Task: estimate the CCSD(T)//PBE0-D3(BJ) result for the gas-phase reaction SbCl3(OMe2) → SbCl3 + Me2O (remark: not checked against measurements; a ligand is only loosely held).
Answer: BDE at 298 K 36.9 kJ/mol

Q: What does LDA + Landauer transport give for the Mn-doped Σ13 (510)[001] symmetric tilt GB in fcc Cu (substitutional at Cu site, 3.07 solute atoms/nm²) (remark: the same calculation in r2SCAN missed its lab check on pure metals' clean boundaries; what a magnetic solute adds depends strongly on the functional; may not be converged)?
A: The RA_↑ is 0.255 fΩ m² and the spin-resolved specific resistance (spin down) is 0.448 fΩ m².

Task: estimate the PBEsol ΔSCF on r²SCAN+rVV10 geometries result for a C atom (bonded to 3 H and N; one of 2 alike) of intact adsorbed 1,3-dimethylimidazol-2-ylidene on Si0.5Ge0.5(100)-(2×1), with one H on each dimer atom (coverage 0.82 per nm²) (remark: not checked against measurements; one random arrangement of the alloy; at best metastable, as a reacted form is lower; a bond of the surface opens).
Answer: core-level C 1s binding-energy shift (relative to C bonded to 3 H and N in gaseous IMe) -0.23 eV

Task: estimate the rev-vdW-DF2 result for CCHCHCHC(C)CHC on Ru(0001) with 3.9 preadsorbed O atoms per nm² (A = 1.02 nm²).
Answer: nearest-neighbour C_ads–Ru_surf distance 1.97 Å and longest C–C bond in the adsorbed species 1.49 Å

Task: estimate the r2SCAN result for a Zn atom (bonded to 4 O; 3.24 Å from the defect) at interstitial H (charge -1; as a hydroxyl; nearest metals Zn at 2.6 Å, In at 2.7 Å, Ga at 2.7 Å, Zn at 2.8 Å and Ga at 2.9 Å) in amorphous InGaZnO4 of low density (4.75 g/cm³) (remark: not checked against measurements; a learned potential made the glass; metals trap two of the electrons, and in HSE06 such forms are almost never as stable as charge +1; includes a lasting rearrangement of the glass; without the cell's charged background, about 0.2 eV higher per unit of positive charge; with the core hole its sign may differ).
Answer: initial-state Zn 1s binding energy relative to the average for zinc in the defect-free film 0.01 eV and initial-state Zn 1s core-level binding energy shift relative to the same atom in the defect-free structure -0.17 eV

Q: What does rev-vdW-DF2 give for the reaction CoCp2* → Co(cyclo[CCHCHCHCH])(Cp)* + H* on Co/Si-terminated CoSi(100) precovered with 20.5 Co per nm² (A = 1.56 nm²) (remark: this method missed its lab check on clean surfaces' barriers)?
A: The E_TS relative to the gas-phase reactant is -1.35 eV and the change in apparent activation energy relative to the clean surface, both measured from the gas phase is -0.13 eV.

Q: What does transition-state theory on rev-vdW-DF2//r²SCAN+rVV10 give for the reaction O-H* + Ru(EtCp)2 → O-Ru(EtCp)* + EtCpH (Ru(EtCp)2 = bis(ethylcyclopentadienyl)ruthenium) at a full inhibitor layer of benzotriazole (bound by benzotriazole + OH* → C6H4N3* + H2O; 2.1 per nm²), less one molecule per cell, on amorphous SiO2 film surface with an areal OH density of 4.1/nm² (at a gas pressure of 10 Pa, in a 1.45 nm² simulation cell) (remark: not checked against measurements; one patch of a glass that a learned potential made; the reference layer relaxed to a lower form; the slab has a lower form; with estimated vibrations)?
A: The Arrhenius E_a of the reaction from the adsorbed state at 250 °C is 1.51 eV, the log k (base 10, k in s⁻¹) for the surface reaction from the adsorbed state at 250 °C is -0.8, the log10 of the rate constant of the reverse reaction in s⁻¹ at 250 °C is 7.4, the Arrhenius activation energy for product desorption into the gas phase at 250 °C is 1.31 eV, the lg(k_des/s⁻¹) for gaseous product desorption, T = 250 °C is 2.5 and the log10(forward TOF / s⁻¹) at 250 °C, without the back reaction is -8.3.

Task: estimate the HSE06 ΔSCF on r²SCAN geometries result for an O atom (of a hydroxyl; neighbours Ga at 1.89 Å (which has 4 O), In at 2.17 Å (6 O); H at 0.994 Å; 0.99 Å from the defect) at interstitial H (charge +1; as a hydroxyl; nearest metals Ga at 2.4 Å, In at 2.5 Å, Ga at 2.7 Å, Ga at 2.8 Å and In at 3.2 Å) in a-InGaZnO (In:Ga:Zn = 2:2:1) (remark: a learned potential made the glass; without the cell's charged background, about 0.2 eV higher per unit of positive charge).
Answer: O 1s BE shift vs. mean O BE of the defect-free film 1.01 eV

Q: What does r²SCAN+rVV10 give for the reaction Si-O + H2 → Si-H + H-O of one molecule with one Si-O bond in amorphous silicon oxycarbide with 9% C and no H (modelled as Si42C10O64) (at one 1.61 Å bond picked as typical, with the attacked Si bonded to 4 O, and the leaving O to 2 Si at an angle of 121° to the bond) (remark: the glass is a bond-switching model)?
A: The change in zero-point energy on forming the prereaction complex from the gas-phase molecule and the empty glass is 0.03 eV.

Task: estimate the r²SCAN+rVV10 result for cation–anion codoped Pca2₁ HfO2 (Al on 12.5% of cation sites, F on 6.25% of anion sites) (zero stress, single Hf28Al4O60F4 SQS, single domain, axis 1 ∥ long axis, axis 3 ∥ P (fluorite reference)) (remark: not checked against measurements; a more distorted form of the stress-free polar phase is lower; uncertain, as one strain is very soft).
Answer: d33 -1.7 pm/V, d31 -10.5 pm/V, d32 -2.1 pm/V, d15 -9.4 pm/V and d24 4.9 pm/V

Q: What does harmonic transition-state theory on optB88-vdW//rev-vdW-DF2 give for bond cleavage in TiBr4* giving TiBr3* + Br* on Si-terminated C54-TiSi2(111) after preadsorption of 17.6 Ti atoms nm⁻² (A = 1.36 nm²) (remark: the same calculation in rev-vdW-DF2 missed its lab check on clean surfaces' barriers; may be too fast, as any rise to the separated fragments isn't counted)?
A: The log10 of the reaction probability per incident gas molecule at 300 °C is 0.0.

Q: What does LAK on r²SCAN geometries give for an O atom (bonded to 1 In and 2 Ga at 1.85 to 2.09 Å) (the lower in coupling of 2 such) in amorphous ternary oxide containing indium and gallium in a mole ratio of 1 to 1 (non-defective cell, melt-quench realization 4) (remark: such values missed their lab check; a learned potential made the glass)?
A: The nuclear quadrupole coupling constant C_Q of ¹⁷O is 4.55 MHz.

Task: estimate the HSE06 result for N doping on the O site in an amorphous HfO2 capacitor stack with Ru(0001) electrodes on both sides (1.4 Å from the outermost atomic plane of the electrode at interface 1, coordinated by 3 Hf and 1 Ru, 10.5×10¹³ cm⁻²) (remark: one site in one model; the defect moves or rebonds away from this site; run without spin).
Answer: defect-induced gain in Bader electrons of the electrode -0.14 and net atomic charge of N from Bader analysis -1.34 e

Task: estimate the ωB97M-V/SMD//B3LYP-D4 with no outer waters result for the aqueous equilibrium [Cr(H2O)6]³⁺ + NO3⁻ ⇌ [Cr(NO3)(H2O)5]²⁺ + H2O (ligand, in any protonation state: nitrate) (remark: this method missed its lab check; the method's mean absolute error on like measurements is 8.1 log units).
Answer: log₁₀ K_bind (25 °C) 3.7 and ΔG° of reaction at 25 °C -21.4 kJ/mol

Task: estimate the transition-state theory on HSE06-D3(BJ)//r²SCAN+rVV10 result for tetrakis(dimethylamido)hafnium adsorbed on a full inhibitor layer of acetylacetone (enol) (bound by Hacac + OH* → C5H7O2* + H2O; 2.8 per nm²) on Cu2O(100) with 5.6 bridging OH per nm² (a model of copper's native oxide) (1.43 nm² cell) (remark: not checked against measurements; with estimated vibrations).
Answer: log10[k_des,mol (s⁻¹)] at 150 °C 12.6

Q: What does DD-r²SCAN give for a lattice vacancy (VC) in cubic carbon (C) (Fd-3m) (net magnetization 1 μB (q = +1), 0 μB (q = 0)) (remark: the spin is unsure; may be a broken-symmetry spin state; such barriers missed their lab check, and real ones can be far lower)?
A: The ΔE_b for hole capture, q = 0 (classical, from potential energy curves along the configuration coordinate) is 0.73 eV and the E_b (Marcus), hole capture, q = 0 is 0.74 eV.

Task: estimate the HSE06 (partly with r²SCAN force constants) + T-matrix and Boltzmann transport result for an Al-on-In substitution (AlIn) in indium phosphide (InP) (charge q = 0, n_def = 1×10²⁰ cm⁻³) (remark: the same calculation in r2SCAN missed its lab check).
Answer: avg. phonon-defect relaxation rate 1/τ_def (f = 0.5 THz) 0.030 ns⁻¹, avg. phonon-defect relaxation rate 1/τ_def (f = 1 THz) 0.58 ns⁻¹, avg. phonon-defect relaxation rate 1/τ_def (f = 1.5 THz) 4.0 ns⁻¹, avg. phonon-defect relaxation rate 1/τ_def (f = 2 THz) 17 ns⁻¹ and avg. phonon-defect relaxation rate 1/τ_def (f = 3 THz) 68 ns⁻¹

Q: What does PBE0-D3(BJ) give for gaseous Mg(iPr-fmd)2 (iPr-fmd: N,N'-diisopropylformamidinato)?
A: The Mg-N internuclear separation (center-ligand) is 2.057 Å, the q_IAO of the central Mg is 1.56 e and the q(Mg) of the central atom from Bader analysis is 1.72 e.

Q: What does CCSD(T)//PBE0-D3(BJ) give for the gas-phase reaction Al(C2H5)2(dmap) → Al(CH3N(CH2)CH2CH(CH3)O)(C2H5) + C2H6 (dmap: 1-dimethylamino-2-propoxide) (remark: the same calculation in ωB97M-V missed its lab check on main-group barriers)?
A: The one-step enthalpy of activation, 298 K is 232.2 kJ/mol.

Q: What does r²SCAN+rVV10 give for the reaction N-H* + MoO2Cl2 → N-MoO2Cl* + HCl at a full inhibitor layer of benzotriazole (bound by benzotriazole + NH2* → C6H4N3* + NH3; 3.4 per nm²), less one molecule per cell, on amorphous Si3N4 surface with 4.3 NH2 nm⁻² and 4.3 NH nm⁻² (supercell area of 1.16 nm²) (remark: one patch of a glass that a learned potential made; the slab has a lower form)?
A: The net Bader charge of the reacting N atom at the TS is -1.68 e, the net Bader charge of the reacting H atom at the TS is 0.35 e, the net Bader charge of the reacting Mo atom at the TS is 2.48 e and the net Bader charge of the reacting Cl atom at the TS is -0.39 e.

Q: What does ωB97M-V//ωB97X-D3(BJ) give for gaseous Si2Cl6 (name: hexachlorodisilane (HCDS))?
A: The vertical ionization potential is 10.61 eV and the adiabatic ionization energy (AIE) is 9.82 eV.

Task: estimate the rev-vdW-DF2 result for BH2 on Ir(111) with 13.6 preadsorbed F atoms per nm² (A = 1.03 nm²).
Answer: nearest-neighbour B_ads–Ir_surf distance 2.12 Å, nearest-neighbour H_ads–Ir_surf distance 1.66 Å and longest intra-adsorbate B-H bond length 1.52 Å

Task: estimate the r2SCAN result for a Ga atom (neighbours O at 1.81, 1.88, 1.92 and 1.92 Å; H at 2.00 Å; nearest metal Ga at 2.86 Å; 1.89 Å from the defect) at an O vacancy holding one H (charge 0; as H on metal; the missing O was bonded to 3 Ga; nearest metals Ga at 1.9 Å, Ga at 1.9 Å, Ga at 2.5 Å, Ga at 3.3 Å and Ga at 3.3 Å) in a-InGaZnO (In:Ga:Zn = 1:3:2) (remark: not checked against measurements; a learned potential made the glass; this method's Ga and In couplings were 30 to 70% too small in two measured radicals; the isotropic part lacks core polarization; this form is never the stable one in HSE06).
Answer: ⁶⁹Ga isotropic HFC constant 72.8 MHz, smallest-magnitude ⁶⁹Ga A-tensor principal value 69.0 MHz, ⁶⁹Ga hyperfine principal value (intermediate in magnitude) 69.4 MHz and largest-magnitude principal value of the ⁶⁹Ga hyperfine tensor 80.1 MHz

Task: estimate the r²SCAN+rVV10 result for the etch step (*Si)GeBr3 + H2O(g) → *SiH + GeBr3(OH)(g) (H2O breaking the last Ge-Si back bond) on (111)-oriented silicon in which every top surface atom carries one H atom (in-plane cell area of 1.15 nm²).
Answer: ZPE correction to the activation energy from the adsorbed state -0.09 eV, vibrational zero-point correction to the saddle-point energy relative to the infinitely separated reactants -0.05 eV, zero-point energy term in the adsorption energy of the pre-reaction complex 0.05 eV and zero-point contribution to ΔE_rxn from separated reactants to separated products -0.03 eV